DFT results

Calculations on MgV2O6 (magnesium metavanadate) (C2/m, monoclinic) (-1.6% biaxial strain parallel to (001)) with GGA-PBEsol yield a mean long-wavelength refractive index of 2.036.